First-principles data

formula & symmetry & system & method & work function [eV] \\
\hline
SnSc$_{3}$ & P6$_{3}$/mmc, hexagonal & (0001) surface & DFT-r2SCAN & 3.70 \\
telluronevskite (Bi3TeSe2) & P-3m1 & (0001) surface & r2SCAN+rVV10 & 4.50 \\